DFT results

Crystal  Space group  Case  Theory  Remark  Result  expt.
tetragonal MnMgGe (100)  P4/nmm  9.7 Å thin film  vdW-DF-C09  -  density of states within about 0.2 eV of the Fermi level 0.771 states/eV per atom; spin polarisation near the Fermi level -15.75 %; largest spin moment on one atom 3.122 μB  -
TaNb2Ru9  P-3m1  (0001) surface, 13.3 Å film  PW91  -  density of states within about 0.2 eV of the Fermi level 1.026 states/eV per atom  -
orthorhombic VTiSi<sub>4</sub> (010)  Amm2  3.5 Å thin film  DFT-PBE  -  density of states within about 0.2 eV of the Fermi level 1.157 states/eV per atom  -
rutile-type iridium dioxide (001)  -  8.0 Å thin film  DFT-PBEsol  -  density of states within about 0.2 eV of the Fermi level 0.876 states/eV per atom  -
orthorhombic FeCo  Cmmm  -  DFT-PBEsol  -  density of states within about 0.2 eV of the Fermi level 0.854 states/eV per atom; mean Fermi velocity 3.700 10⁵ m/s; spin polarisation near the Fermi level -63.51 %; largest spin moment on one atom 2.603 μB  FeCo (CuZn type, Pm-3m): ordered moment = 3 μB (for Fe, ordered state)
CuAu-type BiLi (110)  -  9.4 Å thin film  DFT-PBEsol  doubtful  density of states within about 0.2 eV of the Fermi level 0.490 states/eV per atom  -
orthorhombic PdTiSi<sub>2</sub>  Pmn2<sub>1</sub>  -  DFT-PBEsol  -  density of states within about 0.2 eV of the Fermi level 0.417 states/eV per atom  -
L10 GaMn (110)  -  9.6 Å thin film  DFT-r2SCAN  -  density of states within about 0.2 eV of the Fermi level 0.602 states/eV per atom; spin polarisation near the Fermi level -31.34 %; largest spin moment on one atom 3.708 μB  -
Ta2WSi6  C222  (001) surface, 6.5 Å film  DFT-PBEsol  -  density of states within about 0.2 eV of the Fermi level 0.779 states/eV per atom  -
Sr2MnO4  -  (001) film, about 12 Å thick, with Ba for the outermost Sr  DFT-PBE  doubtful  density of states within about 0.2 eV of the Fermi level 0.079 states/eV per atom; spin polarisation near the Fermi level 99.93 %  -
IrCoGeSi  P21  (100) surface, 18.4 Å film  DFT-PBEsol  -  density of states within about 0.2 eV of the Fermi level 0.558 states/eV per atom  -
hexagonal tin (Sn)  P6<sub>3</sub>/mmc  (0001) facet, 15.1 Å film with H-terminated surfaces  DFT-PBEsol  doubtful  density of states within about 0.2 eV of the Fermi level 0.023 states/eV per atom  -
Co2HfSi2  I4/mmm  (100) surface, 3.7 Å film  RPBE  -  density of states within about 0.2 eV of the Fermi level 0.810 states/eV per atom  -
monoclinic Nb<sub>2</sub>CN (100)  C2/m  20.0 Å thin film  r2SCAN+rVV10  -  density of states within about 0.2 eV of the Fermi level 0.359 states/eV per atom  -
Cu  Fm-3m  (001) surface, 7.1 Å film  DFT-r2SCAN  -  density of states within about 0.2 eV of the Fermi level 0.346 states/eV per atom  -
Al<sub>2</sub>CoMn  -  thin film exposing the (110) face, slab thickness of about 8 Å  DFT-PBEsol  -  density of states within about 0.2 eV of the Fermi level 0.815 states/eV per atom; spin polarisation near the Fermi level -7.87 %; largest spin moment on one atom 2.761 μB  -
tetragonal Ti<sub>4</sub>ZrN<sub>5</sub> (001)  I4/m  8.6 Å thin film  DFT-PBEsol  -  density of states within about 0.2 eV of the Fermi level 0.463 states/eV per atom  -
orthorhombic MoWTa (010)  Fmm2  4.5 Å thin film  DFT-PBE  -  density of states within about 0.2 eV of the Fermi level 1.116 states/eV per atom  -
SnIn  C2/m  -  PBEsol+SOC  -  density of states within about 0.2 eV of the Fermi level 0.468 states/eV per atom; mean Fermi velocity 12.82 10⁵ m/s  -
YSi2  P6/mmm  (11-20) surface, 4.1 Å film  WC  -  density of states within about 0.2 eV of the Fermi level 0.838 states/eV per atom  -
molybdenum (Mo)  -  (111) facet, 4.5 Å thin film  BLYP  doubtful  density of states within about 0.2 eV of the Fermi level 0.792 states/eV per atom  -
hexagonal rubidium graphite (RbC<sub>8</sub>)  P6/mmm  (10-10) facet, 17.1 Å thin film  PW91  -  density of states within about 0.2 eV of the Fermi level 0.376 states/eV per atom  -
rutile vanadium dioxide (001)  -  7.1 Å thin film  vdW-DF2  -  density of states within about 0.2 eV of the Fermi level 0.425 states/eV per atom; spin polarisation near the Fermi level 98.59 %; largest spin moment on one atom 0.977 μB  -
tetragonal BiPd<sub>2</sub>SrP (110)  I4mm  8.9 Å thin film  DFT-r2SCAN  doubtful: the cells may differ in a second way, such as a distortion that only some of them made, so their differences needn't come from the stated change  density of states within about 0.2 eV of the Fermi level 0.347 states/eV per atom  -